Simulation summary

## Tl2Zn3Te4 [P-3m1]
r2SCAN results
net moment: 0.00 μB per atom

## SrNaP [P6̄2m]
r2SCAN+rVV10 results
static permittivity: 15.3

## SmOBr [P4/nmm]
r2SCAN+rVV10 results
change of the mean refractive index with pressure: 52.61 10⁻³ per GPa
largest stress-optic coefficient: 46.6 per TPa
largest acousto-optic figure of merit for longitudinal sound: 227.80 10⁻¹⁵ s³/kg
largest Brillouin figure n⁷p²/ρv: 419 10⁻⁹ m² s/kg

## AuHf₂C [P6₃/mmc]
r2SCAN results
bulk modulus: 169 GPa